DFT results

| crystal | space group | functional | B_0 [GPa] |
|---|---|---|---|
| As1 Mg1 Rb1 | P4/nmm | r²SCAN+rVV10 | 29 |
| Bi2 O12 P3 Rb3 | Ia-3d | r2SCAN | 84 |
| N5 Re4 V3 | P-6m2 | r2SCAN | 392 |
| IrAg53Au6Zn20 | R3m | r2SCAN | 109 |